Computed values

crystal & system & functional & remark & result \\
\hline
Si diffusion along the Σ9 (221)[1-10] symmetric tilt grain boundary in fcc Rh & - & DFT-r2SCAN & this method missed its lab check & substitutional Si energy relative to the most stable Si site there 0.00 eV; relative energy of the substitutional Si–vacancy pair on Rh sites, referenced to the most stable Si state there 1.21 eV; relative energy of the Si interstitial or interstitialcy, referenced to the most stable Si state there 0.03 eV \\
Si diffusion along the coincidence interface of Cu(111) with bcc Ta(110) & matched at 14:10 surface cells, rotated by 10.2°, Ta strained by 3.1% and -2.7% & RPBE & the same calculation in r2SCAN missed its lab check; an idealized interface & substitutional Si energy relative to the most stable Si site there 0.00 eV; relative energy of the substitutional Si–vacancy pair on Cu sites, referenced to the most stable Si state there 0.43 eV; relative energy of the Si interstitial or interstitialcy, referenced to the most stable Si state there 0.76 eV \\